ordered AgCdGaTe0.5Se2.5 (P1) / LDA (remark: doubtful: it includes the strain energy of another functional's geometry) / mixing energy relative to AgCdGaTe3 and AgCdGaSe3 in the Cc structure: 0.112 meV per atom